the aqueous equilibrium [MoOF5(OH)]²⁻ + HF ⇌ [MoOF6]²⁻ + H2O by ωB97M-V/C-PCM//B3LYP-D4 with no outer waters (remark: not checked against measurements, and ωB97M-V/SMD's mean absolute error on binding constants is 8.1 log units) => log Keq at 25 °C 6.8
uptake of one C3H7NO3 molecule by [Ti(OH)4(H2O)2](aq) to produce [Ti(C3H6NO3)(OH)3(H2O)](aq) with loss of 2 H2O, ligand, in any protonation state: L-serinate by DLPNO-CCSD(T)/CBS//B3LYP-D4 plus ωB97M-V/SMD solvation with no outer waters (remark: not checked against measurements, and ωB97M-V/SMD's mean absolute error on binding constants is 8.1 log units) => log Keq at 25 °C 9.3
the aqueous equilibrium [RuF(OH)(H2O)4]²⁺ + HF ⇌ [RuF2(H2O)4]²⁺ + H2O by PBE0-D3(BJ)/SMD//B3LYP-D4 with 12 explicit outer waters (remark: not checked against measurements, and ωB97M-V/SMD's mean absolute error on binding constants is 1.8 log units; a structure keeps a stray imaginary mode) => log Keq at 25 °C -1.3
the aqueous equilibrium [HfF2(OH)4]²⁻ + HF ⇌ [HfF3(OH)3]²⁻ + H2O by ωB97M-V/SMD//B3LYP-D4 with 12 explicit outer waters (remark: not checked against measurements, and ωB97M-V/SMD's mean absolute error on binding constants is 1.8 log units) => log Keq at 25 °C 8.8, standard reaction Gibbs energy at 25 °C -50.0 kJ mol⁻¹
uptake of one C3H7NO3 molecule by [TaO(OH)3(H2O)2](aq) to produce [Ta(C3H6NO3)(OH)4](aq) with loss of 2 H2O, ligand, in any protonation state: L-serinate by ωB97M-V/SMD//B3LYP-D4 with 12 explicit outer waters plus a DLPNO-CCSD(T) correction found without them (remark: not checked against measurements, and ωB97M-V/SMD's mean absolute error on binding constants is 1.8 log units) => log Keq at 25 °C -2.3
aqueous ligand substitution [NbO(OH)3(H2O)2] + HF → [NbOF(OH)2(H2O)2] + H2O by r2SCAN-D4/SMD//B3LYP-D4 with no outer waters (remark: not checked against measurements, and ωB97M-V/SMD's mean absolute error on binding constants is 8.1 log units) => log Keq at 25 °C 10.1
aqueous ligand substitution [MoO2(OH)2(H2O)] + C6H6O3 → [MoO2(C6H5O3)(OH)(H2O)] + H2O, ligand, in any protonation state: maltolate by ωB97M-V/C-PCM//B3LYP-D4 with no outer waters (remark: not checked against measurements, and ωB97M-V/SMD's mean absolute error on binding constants is 8.1 log units) => log Keq at 25 °C 6.8
uptake of one C2H8O7P2 molecule by [NbO(OH)3(H2O)2](aq) to produce [NbO(C2H6O7P2)(OH)(H2O)2](aq) with loss of 2 H2O, ligand, in any protonation state: 1-hydroxyethane-1,1-diphosphonate by r2SCAN-D4/SMD//B3LYP-D4 with 12 explicit outer waters (remark: not checked against measurements, and ωB97M-V/SMD's mean absolute error on binding constants is 1.8 log units; a species often fell apart among outer waters) => log Keq at 25 °C 7.9
aqueous ligand substitution [Ti(OH)4(H2O)2] + CH4N2O → [TiO(CH4N2O)(OH)2(H2O)2] + H2O, ligand, in any protonation state: urea by ωB97M-V/C-PCM//B3LYP-D4 with no outer waters (remark: not checked against measurements, and ωB97M-V/SMD's mean absolute error on binding constants is 8.1 log units) => log Keq at 25 °C -0.1
the aqueous equilibrium [Hf(OH)4(H2O)2] + Br⁻ + H⁺ ⇌ [HfBr(OH)3(H2O)2] + H2O by ωB97M-V/SMD//B3LYP-D4 with 12 explicit outer waters (remark: not checked against measurements, and ωB97M-V/SMD's mean absolute error on binding constants is 1.8 log units; a species may have a lower form) => log Keq at 25 °C 0.8, standard reaction Gibbs energy at 25 °C -4.7 kJ mol⁻¹
formation of [Si(C4H3O5)(OH)3]²⁻ from [SiO2(OH)2]²⁻ and C4H6O5 in aqueous solution with release of H2O, ligand, in any protonation state: L-malate by DLPNO-CCSD(T)/CBS//B3LYP-D4 plus ωB97M-V/SMD solvation with no outer waters (remark: not checked against measurements, and ωB97M-V/SMD's mean absolute error on binding constants is 8.1 log units) => log Keq at 25 °C 24.1
aqueous ligand substitution [NbO(OH)3(H2O)2] + NH3 → [NbO(NH3)(OH)3(H2O)] + H2O by ωB97M-V/SMD//B3LYP-D4 with 12 explicit outer waters (remark: not checked against measurements, and ωB97M-V/SMD's mean absolute error on binding constants is 1.8 log units) => log Keq at 25 °C 3.0, standard reaction Gibbs energy at 25 °C -17.1 kJ mol⁻¹
the aqueous equilibrium [Hf(OH)4(H2O)2] + C5H8O2 ⇌ [Hf(C5H7O2)(OH)3(H2O)] + 2 H2O, ligand, in any protonation state: acetylacetonate by ωB97M-V/SMD//B3LYP-D4 with no outer waters (remark: not checked against measurements, and ωB97M-V/SMD's mean absolute error on binding constants is 8.1 log units) => log Keq at 25 °C 7.8, standard reaction Gibbs energy at 25 °C -44.6 kJ mol⁻¹
formation of [HfF6]²⁻ from [HfF5(OH)]²⁻ and HF in aqueous solution with release of H2O by r2SCAN-D4/SMD//B3LYP-D4 with no outer waters (remark: not checked against measurements, and ωB97M-V/SMD's mean absolute error on binding constants is 8.1 log units) => log Keq at 25 °C 12.0
the aqueous equilibrium [Ti(OH)4(H2O)2] + C7H6O2 ⇌ [Ti(C7H5O2)(OH)3(H2O)2] + H2O, ligand, in any protonation state: benzoate by r2SCAN-D4/SMD//B3LYP-D4 with no outer waters (remark: not checked against measurements, and ωB97M-V/SMD's mean absolute error on binding constants is 8.1 log units) => log Keq at 25 °C 5.6
the aqueous equilibrium [WO2(OH)2(H2O)2] + C6H5NO2 ⇌ [WO2(C6H4NO2)(OH)(H2O)] + 2 H2O, ligand, in any protonation state: picolinate by ωB97M-V/SMD//B3LYP-D4 with 12 explicit outer waters (remark: not checked against measurements, and ωB97M-V/SMD's mean absolute error on binding constants is 1.8 log units) => log Keq at 25 °C 1.9, standard reaction Gibbs energy at 25 °C -10.8 kJ mol⁻¹